monoclinic gallia, nickel incorporated on the gallium sublattice, defect charge 0, S = 1/2, Ga position (6 × O, d$_{avg}$ = 2.00 Å), ~C1 point symmetry; DD-PBE0 on HSE06 geometries; sum of Ga atomic spin populations: 0.01 electrons; sum of Ni atomic spin populations: 0.91 electrons; sum of O atomic spin populations: 0.08 electrons
InGaZnO$_{4}$ (indium gallium zinc oxide) [P2/m], selenium incorporated on the oxygen sublattice, S = 1/2 center in charge state +1 on the O site (2 Ga + 2 Zn, d$_{avg}$ = 2.03 Å), symmetry close to Cs, host with ordered rows of Ga and Zn; HSE06 (remark: this charge is never the stable one); sum of Ga atomic spin populations: -0.01 electrons; sum of In atomic spin populations: 0.00 electrons; sum of O atomic spin populations: 0.39 electrons; sum of Se atomic spin populations: 0.56 electrons; sum of Zn atomic spin populations: 0.06 electrons
hexagonal gallium(III) nitride, manganese incorporated on the gallium sublattice, +2 charge state, spin-1, near-C_3v symmetry; r2SCAN on HSE06 geometries; sum of Ga atomic spin populations: 0.12 electrons; sum of Mn atomic spin populations: 1.99 electrons; sum of N atomic spin populations: -0.11 electrons
zinc blende gallium(III) phosphide, vacant gallium site adjacent to a vacant phosphorus site, Q = -3, S = 1/2, point group ~Cs; PBEsol on HSE06 geometries; sum of Ga atomic spin populations: 0.62 electrons; sum of P atomic spin populations: 0.37 electrons